Computed values

formula  space group  system  method  remark  result  observed
Nb$_3$MoS$_4$Se$_4$  No. 6  point defect v$_\text{Se}$[0] (site 2 of 4), supercell size: 24 atoms  DFT (LDA)  doubtful  average DOS within approximately ±0.4 eV of the Fermi level 0.561 states/eV per atom  -
RuPdSi$_4$  No. 166  -  DFT (LDA)  -  average DOS within approximately ±0.4 eV of the Fermi level 0.366 states/eV per atom  -
KPb$_2$  No. 227  -  DFT-r2SCAN  doubtful: the k-mesh, or the interpolation on it, may be too coarse  average DOS within approximately ±0.4 eV of the Fermi level 0.364 states/eV per atom  -
Ni3In2S2  R-3m  neutral In vacancy (6-fold site), 28-atom cell  DFT-r2SCAN  -  average DOS within approximately ±0.4 eV of the Fermi level 0.431 states/eV per atom  -
MnB$_2$  No. 191  -  SCAN  -  average DOS within approximately ±0.4 eV of the Fermi level 0.133 states/eV per atom; largest local spin magnetic moment μ$_{spin}$ 2.847 μ_B  ordered moment = 2.6 μB (for Mn, 77 K)
Zn2C  Pnnm  Pt substituting for Zn, 1 in 16  DFT-PBEsol  -  average DOS within approximately ±0.4 eV of the Fermi level 0.155 states/eV per atom  -
ordered In$_{0.5}$Ga$_{0.5}$Se  No. 123  point defect I$_\text{Se}$ (next to 2 Ga and 4 In), substituted fraction x = 1/16  DFT-PBEsol  -  average DOS within approximately ±0.4 eV of the Fermi level 0.406 states/eV per atom  -
Au3Cu  Pm-3m  -  revPBE  -  average DOS within approximately ±0.4 eV of the Fermi level 0.287 states/eV per atom  -
Laves phase CsBi$_2$  No. 227  point defect Pb$_\text{Bi}$, substituted fraction x = 1/16  DFT-PBEsol  doubtful  average DOS within approximately ±0.4 eV of the Fermi level 0.357 states/eV per atom  -
L10 AgAu  -  -  PW91  -  average DOS within approximately ±0.4 eV of the Fermi level 0.273 states/eV per atom; G$_{VRH}$ 27.28 GPa; Young's modulus (Voigt–Reuss–Hill average) 75.59 GPa; mixing energy relative to Ag and Au in the Fm$\bar{3}$m structure -58.13 meV/atom  -
Zr3TiSi4  Pm  In substituting for Si (site 2 of 4), 1 in 16  DFT (LDA)  -  average DOS within approximately ±0.4 eV of the Fermi level 0.381 states/eV per atom  -
NbSiC2  P63mc  -  PW91  -  average DOS within approximately ±0.4 eV of the Fermi level 0.400 states/eV per atom  -
TaZrS$_4$  No. 10  -  r²SCAN+rVV10  -  average DOS within approximately ±0.4 eV of the Fermi level 0.335 states/eV per atom  -
SnWS2Se2  P3m1  -  DFT-r2SCAN  -  average DOS within approximately ±0.4 eV of the Fermi level 0.216 states/eV per atom  -
CaPd$_3$O$_4$  No. 223  point defect v$_\text{Ca}$[0], supercell size: 32 atoms  DFT-r2SCAN  -  average DOS within approximately ±0.4 eV of the Fermi level 0.259 states/eV per atom  -
TaMoS$_2$Se$_2$  No. 156  point defect As$_\text{S}$ (next to 3 Mo), (0001)-oriented, in-plane biaxial strain of -1.5%, 1 of 8 sites doped  PBE+D3(BJ)  doubtful  average DOS within approximately ±0.4 eV of the Fermi level 0.494 states/eV per atom  -
Ti$_2$SSe$_2$Te  No. 164  point defect P$_\text{Se}$ (site 1 of 2), 25% P doping  PBE+D3(BJ)  doubtful  average DOS within approximately ±0.4 eV of the Fermi level 0.646 states/eV per atom  -
Mo  Im-3m  Nb substituting for Mo, 1 in 32  DFT (LDA)  -  average DOS within approximately ±0.4 eV of the Fermi level 0.603 states/eV per atom  -
CV$_2$  No. 164  point defect Va$_\text{V}$[0], supercell size: 27 atoms  DFT-PBEsol  -  average DOS within approximately ±0.4 eV of the Fermi level 0.677 states/eV per atom  -
TaPbS2  P63/mmc  Sb substituting for Pb, 1 in 8  DFT-PBEsol  doubtful  average DOS within approximately ±0.4 eV of the Fermi level 0.335 states/eV per atom  -
Ta$_3$Nb$_2$VN$_6$  No. 143  -  DFT-PBE  -  average DOS within approximately ±0.4 eV of the Fermi level 0.177 states/eV per atom; energy of mixing ΔE$_{mix}$ (reference states: TaVN$_2$ and TaNbN$_2$, both in space group P$\bar{6}$) 1.361 meV/atom  -
VS$_2$  No. 164  point defect Sb$_\text{S}$, 12.5% Sb doping  PBE+D3(BJ)  -  average DOS within approximately ±0.4 eV of the Fermi level 0.638 states/eV per atom; spin polarization P close to the Fermi level 3.92 %; total spin moment per cell 1.418 μ_B; largest local spin magnetic moment μ$_{spin}$ 0.700 μ_B  -
Li2CdPd  Fm-3m  In substituting for Cd, 12.5% In  DFT-PBEsol  doubtful  average DOS within approximately ±0.4 eV of the Fermi level 0.321 states/eV per atom  -
PdPtTe$_2$  No. 160  point defect Pt$_\text{Te}$[0] (next to 3 Pd), supercell size: 28 atoms  rev-vdW-DF2  -  average DOS within approximately ±0.4 eV of the Fermi level 0.513 states/eV per atom  -
RuNiAl$_2$  No. 123  point defect Al$_\text{Ru}$[0], supercell size: 32 atoms  DFT-PBEsol  -  average DOS within approximately ±0.4 eV of the Fermi level 0.370 states/eV per atom  -
CuAl2-type Ta$_2$Ni  No. 140  point defect Zn$_\text{Ni}$, substituted fraction x = 1/8  DFT-PBE  -  average DOS within approximately ±0.4 eV of the Fermi level 0.903 states/eV per atom  -
ordered Hf$_{0.5}$Zr$_{0.5}$W$_2$  No. 216  point defect Ta$_\text{W}$, substituted fraction x = 1/16  DFT-r2SCAN  -  average DOS within approximately ±0.4 eV of the Fermi level 0.466 states/eV per atom  -
Hf$_2$ZrCN  No. 160  point defect B$_\text{C}$, 14.3% B doping  optB88-vdW  -  average DOS within approximately ±0.4 eV of the Fermi level 0.528 states/eV per atom  -
W3MoGeSi7  Pm  Al substituting for Si (site 6 of 7), 7.14% Al  DFT-PBEsol  -  average DOS within approximately ±0.4 eV of the Fermi level 0.217 states/eV per atom  -
Ba$_2$TiNbO$_6$  No. 123  point defect v$_\text{Ba}$[0], supercell size: 30 atoms  vdW-DF2  -  average DOS within approximately ±0.4 eV of the Fermi level 0.118 states/eV per atom  -
Zr$_8$N$_5$  No. 115  -  DFT (LDA)  -  average DOS within approximately ±0.4 eV of the Fermi level 0.497 states/eV per atom  -
TaMoSe$_4$  No. 187  point defect Ta$_\text{i}$[0], supercell size: 24 atoms  SCAN  -  average DOS within approximately ±0.4 eV of the Fermi level 0.282 states/eV per atom  -